orthorhombic Li₃PTe₄ [No. 31]
functional: SOGGA
remark: doubtful
electron band mass: 0.63 m0

tetragonal K₂TlPO₄ [No. 121]
functional: DFT (PBEsol)
electron band mass: 0.94 m0

orthorhombic Cd₃ZnS₃Se [No. 25]
functional: r2SCAN meta-GGA
electron band mass: 0.14 m0

hexagonal germanium diiodide [No. 186]
functional: rev-vdW-DF2
electron band mass: 0.31 m0

PoHgSe2 [C2/m], sheet, 1 layer
functional: MGGAC
electron band mass: 0.38 m0

triclinic SrAu₂SnSe₃S [No. 1]
functional: r2SCAN meta-GGA
electron band mass: 0.44 m0

monoclinic MgHgTeSe [No. 6]
functional: DFT (PBEsol)
electron band mass: 0.06 m0

triclinic In₂SiS₂Se [No. 2]
functional: rVV10
electron band mass: 0.40 m0

monoclinic Mo₄S₂TeSe₅ [No. 6]
functional: HSE06 hybrid DFT
electron band mass: 0.71 m0

rhombohedral Sn₃S₄Se₂ [No. 146]
functional: r2SCAN+D3(BJ)
electron band mass: 0.40 m0

orthorhombic CaAu₂SiS₄ [No. 23]
functional: mBJ
electron band mass: 0.36 m0

triclinic Cs₂AlGaC₄O₁₂ [No. 2]
functional: DFT (PBEsol)
remark: doubtful: it relaxed to a cell whose proportions differ from the given one's by over 8%
electron band mass: 1.33 m0

monoclinic Na₃Li₂SbO₅ [No. 8]
functional: r2SCAN meta-GGA
electron band mass: 0.43 m0

trigonal HgZn₂S₂Se [No. 156]
functional: r2SCAN meta-GGA
electron band mass: 0.12 m0

tetragonal hafnium germanate [No. 113]
functional: WC
electron band mass: 0.42 m0

monoclinic Cs₂HOCl [No. 11]
functional: revTPSS
electron band mass: 0.42 m0

monoclinic W₄S₃Te₅ [No. 8]
functional: r2SCAN+rVV10
electron band mass: 0.46 m0

Sn2GeSiO8 [C2]
functional: r2SCAN meta-GGA
electron band mass: 0.47 m0

orthorhombic AlB₇Sb₈ [No. 44]
functional: DFT (PBEsol)
remark: doubtful: the gap is so narrow that the bands may be inverted
electron band mass: 0.23 m0

trigonal Rb₂MgFeH₆ [No. 164]
functional: DFT-LDA
electron band mass: 1.54 m0

H4NI [P4/nmm], sheet, 2 layers
functional: rVV10
electron band mass: 0.38 m0

monoclinic Sn₅S₈Se₂ [No. 12]
functional: r2SCAN+D3(BJ)-ATM
remark: doubtful: the k-points may have missed a band edge, or a crossing of bands
electron band mass: 0.43 m0

rhombohedral RaGa₂Br₆ [No. 146], isolated sheet, 4-layer stack
functional: HSE06+D3(BJ)
electron band mass: 0.90 m0

tetragonal HfZr₂SnO₈ [No. 111]
functional: WC
electron band mass: 1.01 m0